Within DFT-r2SCAN, C14 Ru2Gd (remark: metallic, and in good metals electrons carry most of the heat) is found to have a B/G of 5.65, a longitudinal wave speed cL of 4.23 km/s, a sound velocity vT (shear mode) of 1.60 km/s, an average speed of sound of 1.82 km/s, a Debye characteristic temperature of 207 K and a lower limit of lattice thermal conductivity of 0.60 W/m-K. MnNb3O6 (C2/m) was studied in r2SCAN+U, where its elastic modulus c11 equals 313 GPa, its elastic modulus c12 equals 134 GPa, its elastic modulus c13 equals 119 GPa, its elastic modulus c22 equals 378 GPa, its elastic modulus c23 equals 127 GPa and its elastic modulus c33 equals 304 GPa.